Simulation summary

* OH-terminated monoclinic HfO2(-111) (2.3 terminal and 2.3 bridging OH nm⁻²), reaction Ru(EtCp)2 → Ru(EtCp)* + EtCp* (Ru(EtCp)2 = bis(ethylcyclopentadienyl)ruthenium), 1.31 nm² surface unit cell, gas-phase pressure of 10 Pa: transition-state theory on optB88-vdW//r²SCAN+rVV10 (remark: r2SCAN+rVV10 missed its lab check on sticking probabilities; with estimated vibrations) log10 k_fwd (k_fwd in s⁻¹, adsorbed reactant) at 250 °C -11.0